| Formula | Space group | Case | Method | Result | expt. |
|---|---|---|---|---|---|
| zinc-blende GaN | F-43m | (110) surface, 8.0 Å film | DFT (LDA) | valence band maximum below the vacuum level 5.92 eV | GaN (P63mc): ionisation energy 7.5 eV (p-type; sum of electron affinity and band gap) |
| GeHfMg2O6 | R3, No. 146 | - | DFT-HSE06 | calculated maximum bandgap in the neighbourhood of the Fermi energy 5.887 eV; calculated energy of the lowest unoccupied state relative to the highest occupied state 5.887 eV | - |